[r²SCAN+rVV10] orthorhombic Lu₂PtCO₂ (Immm): transparency bandwidth above the lowest plasmon energy = 0.00 eV, energy width of the hyperbolic regime = 2.54 eV, C*_ab = 13, L* = 71, a* (redness/greenness) = 0.00, b* = 13
[r²SCAN] AlI5 (P63/mcm): transparency bandwidth above the lowest plasmon energy = 1.37 eV, energy width of the hyperbolic regime = 1.84 eV, C*_ab = 38, L* = 66, a* (redness/greenness) = -11, b* = 37